Simulation summary

cubic Rh$_{4}$Cu$_{3}$LaO$_{12}$ (Im-3) by r2SCAN → volume per atom 10.3 Å^3/atom
BaSbTe2F (P4/nmm) by r²SCAN+rVV10 → ⟨q$_{Bader}$⟩(Ba) 1.56 e, ⟨q$_{Bader}$⟩(Sb) 0.61 e, ⟨q$_{Bader}$⟩(Te) -0.66 e, ⟨q$_{Bader}$⟩(F) -0.86 e
triclinic C$_{18}$H$_{36}$Cl$_{4}$N$_{8}$O$_{6}$Pt (P-1) by r²SCAN+rVV10 shifted to the HSE06 gap → n(589 nm) at 24° from the b axis 1.70, refractive index at 589 nm in a direction 20° from the a axis 1.71, n at 589 nm along the indicatrix axis 40° from the crystallographic c axis 1.91
monoclinic UAg$_{2}$Rb$_{2}$S$_{4}$ (C2/m) by r²SCAN+rVV10 → calculated minimum direct band gap 0.72 eV, calculated electronic band gap E$_{g}$ with SOC included 0.40 eV
orthorhombic K$_{2}$BC$_{3}$N$_{3}$ (Fdd2) by r2SCAN → volume per atom 17.8 Å^3/atom
hexagonal LiC$_{6}$ (P6/mmm) by r2SCAN → ε″ (interband, 3 eV) 0.74, ε″ (interband, 5 eV) 2.2
Rb2AcNp2O7 (P21) by r²SCAN+U → calculated energy gap 1.59 eV
monoclinic BiNbZr$_{3}$ (C2/m) by r2SCAN → maximum ρλ over the transport axes 34.4 ×10⁻¹⁶ Ω m²
tetragonal Rh$_{4}$Sc$_{5}$Si$_{10}$ (P4/mbm) by r2SCAN → formation energy -0.86 eV per atom
monoclinic GaRh$_{6}$Ni$_{2}$ (C2/c) by r2SCAN → magnetic polarization J 0.41 T, degree of spin polarisation at the Fermi energy -7 %
Pd6PtZn (Fm-3m) by r2SCAN → bare conduction-electron plasma energy E$_{p}$ 6.37 eV, plasmonic quality factor −ε$_{1}$/ε$_{2}$ at 633 nm 1.1, α$_{s}$ (opaque sample) 24 %, daylight transmittance of a 10 nm film 28 %, average imaginary part of the interband relative permittivity (800–2500 nm) 44
tetragonal MnZnMg$_{2}$O$_{4}$ (I-42m) by r²SCAN+U shifted to the HSE06 gap → refractive index n (λ → ∞) 1.80, electronic dielectric constant 3.26, 589 nm refractive index 1.86, long-wavelength Δn 0.006, optical birefringence at 589 nm 0.014, direct absorption onset at α = 1 μm⁻¹ 2.74 eV